First-principles data

At the r2SCAN, from the Fermi surface level, PtAu₃H (space group No. 156) shows a mean plasma frequency of 7.84 eV.
At the r²SCAN level, an ordered Sr₀.₅Ca₀.₅NiH₃(331) slab (space group No. 225) (spin polarization neglected) shows a surface energy γ of 0.91 J m⁻².
At the r2SCAN+U level, Cs₂Cu₂Mo₃O₁₂ (space group No. 19) shows a formation enthalpy of -1.80 eV per atom.
According to r2SCAN+rVV10, ordered Mg₀.₂₅Hg₀.₅Cd₀.₂₅S (space group No. 121) has a formation enthalpy of -0.70 eV per atom.